Compound	Symmetry	Case	Theory	Result
Mg3Zn2CdO6	P31m, #157	Cu_Zn, 1 in every 6 substituted	PBE+U	net spin moment of the cell 0.999 μB; largest spin moment on one atom 0.579 μB
Al2NP	R-3m, #166	-	PET-OMat-S (machine-learned potential)	lowest optical phonon at the zone centre (negative if imaginary) 207.3 cm⁻¹